Mn2Zn5 intermetallic, slab model of the (001) surface, ~10 Å thick ({11-23} of the parent hexagonal lattice), outermost Mn replaced by Ni; hybrid DFT (HSE06); calculated band gap E_g: 0.00 eV
Nb3Mo3PbSi (niobium molybdenum lead silicide) (space group R3); DFT (PBEsol); calculated band gap E_g: 0.00 eV